DFT results

IrCo3 (space group P-6m2), neutral Co-on-Ir antisite defect (CoIr), 36-atom cell, Co-rich / MACE-MPA-0 (machine-learned potential) / energy of formation 0.01 eV
HfTaTe4 (space group P-3m1), neutral Ta vacancy, 24-atom cell, from the pure elements / r²SCAN+rVV10 (remark: doubtful: it includes the strain energy of another functional's geometry) / energy of formation 1.67 eV
WMoSSe3 (space group Pmn21), neutral vacancy on the Se sublattice (VSe) (site 3 of 3), 24-atom cell, from the pure elements / rVV10 / energy of formation 2.84 eV
InGaS2 (space group P-6m2), neutral In-on-Ga antisite defect (InGa), 32-atom cell, from the pure elements / PBE+D3(BJ) / energy of formation 0.27 eV
YSc (space group P-6m2), neutral vacancy on the Y sublattice (VY), under -2.4% of biaxial strain in the (0001) plane, 36-atom cell, Y-rich / MACE-MPA-0 (machine-learned potential) / energy of formation 1.42 eV
MgAl2 (space group Fd-3m), neutral Al vacancy, 48-atom cell, Mg-rich / MACE-MPA-0 (machine-learned potential) / energy of formation 0.40 eV
BN (space group Fmm2), neutral interstitial Li (Li_i), 24-atom cell, N-rich / GGA-PBE (remark: doubtful: it includes the strain energy of another functional's geometry) / energy of formation 1.92 eV
SnGeSi4N8 (space group Pm), neutral vacancy on the N sublattice (VN) (site 3 of 8), 28-atom cell, from the pure elements / LAK (remark: doubtful: it includes the strain energy of another functional's geometry) / energy of formation 3.36 eV
Sn2Ge5Si (space group P3m1), neutral Ge vacancy (site 1 of 5), under -2.4% of biaxial strain in the (0001) plane, 32-atom cell, from the pure elements / GGA-PBEsol (remark: doubtful) / energy of formation 0.58 eV
Ga4TeSe3 (space group P3m1), neutral Ga-on-Se antisite defect (GaSe) (site 2 of 3), 32-atom cell, from the pure elements / PBE+D3(BJ) / energy of formation 2.71 eV
Mg2ZnO3 (space group P-3m1), neutral vacancy on the Mg sublattice (VMg) (site 1 of 2), 48-atom cell, from the pure elements / LDA / energy of formation 8.03 eV
zinc-blende InAs (space group F-43m), neutral In vacancy, 32-atom cell, In-rich / PET-OMat-S (machine-learned potential) / energy of formation 3.13 eV